PBE0-D3(BJ) gives the gas-phase reaction TaEtCl4 → TaEtCl3 + Cl a length of the Ta-Cl bond to the dissociating ligand before dissociation of 2.313 Å, a total WMBO to the leaving ligand of 0.94, a relaxed stretching force constant of the bond being broken of 222 N/m, a sum of Bader atomic charges over the leaving ligand in the reactant of -0.56 e and a vertical electronic dissociation energy (unrelaxed fragments) of 465 kJ mol⁻¹. PBE0-D3(BJ) predicts that the gas-phase reaction TaCl(OiPr)4 → Ta(OiPr)4 + Cl has a length of the Ta-Cl bond to the dissociating ligand before dissociation of 2.446 Å, a total WMBO to the leaving ligand of 0.64, a relaxed stretching force constant of the bond being broken of 135 N/m, a sum of Bader atomic charges over the leaving ligand in the reactant of -0.69 e and a vertical electronic dissociation energy (unrelaxed fragments) of 548 kJ mol⁻¹.